Task: estimate the r²SCAN result for Y4BiSb3 (space group Pm-3m).
Answer: magnetic moment 0.0 μB/atom

Task: estimate the HSE result for InO4Pa (space group I4_1/a).
Answer: calculated least direct gap 4.68 eV

Q: What does r2SCAN+rVV10 give for CF2O4S (space group P-42_1m)?
A: The formation energy is -1.6 eV/atom.

Task: estimate the r2SCAN+rVV10 result for the Br3GaNi12Te20(0001) surface (space group P-3m1) (spin polarization neglected).
Answer: surface energy 0.1 J/m2

Q: What does r²SCAN give for I6IrNaPb (space group P312)?
A: The density is 5.25 g/cm³ and the cohesive energy is 2.69 eV/atom.

Task: estimate the evGW0 result for BeAl2GeN4 (space group I-42m).
Answer: calculated band gap 5.4 eV

Task: estimate the DD-r2SCANH with spin-orbit coupling result for BiF5O3Zn3 (space group P2_1/m).
Answer: excess of the least direct gap over the band gap by DD-r2SCANH 0.03 eV

Q: What does GGA-PBEsol give for LaPt (space group P6_3/mmc)?
A: The density is 10.80 g/cm³, the energy above competing phases is 49 meV/atom and the states at Fermi level is 0.57 per eV per atom.

Q: What does r²SCAN give for B7Pd36 (space group C2)?
A: The shear modulus is 37 GPa and the Young's modulus is 104 GPa.

Q: What does HSE give for BaAu2Te2 (space group Fmmm)?
A: The calculated band gap is 1.2 eV.

Q: What does HSE give for O7RaSrTa2 (space group Immm)?
A: The formation energy is -3.1 eV/atom.

Task: estimate the r²SCAN result for CrIr3 (space group P6_3/mmc).
Answer: density 18.98 g/cm³, energy above competing phases 29 meV/atom, cohesive energy 6.43 eV/atom and states at Fermi level 0.69 per eV per atom

Task: estimate the HSE result for Ag8CdGa6Mg16PbS32 (space group P-42m).
Answer: formation energy -1.1 eV/atom

Task: estimate the r²SCAN result for OS2Sm2 (space group P2_1/c).
Answer: formation energy -2.9 eV/atom

Q: What does HSE give for CsNb3O8 (space group Cmcm)?
A: The calculated least direct gap is 4.40 eV, the calculated band gap with spin-orbit coupling is 4.13 eV, the density is 4.55 g/cm³ and the energy above competing phases is -20 meV/atom.

Q: What does r²SCAN give for CaNi35Zn44 (space group P-1)?
A: The density is 8.55 g/cm³, the energy above competing phases is 37 meV/atom, the cohesive energy is 3.09 eV/atom and the states at Fermi level is 0.31 per eV per atom.